First-principles data

Compound	Symmetry	Method	Remark	Mixing energy relative to TiTaCo2Al4 and TiTaCo2Ni4 in the Pmm2 structure [meV per atom]
TiTaCo2AlNi3	No. 25	BEEF-vdW	doubtful: it includes the strain energy of another functional's geometry	-56.26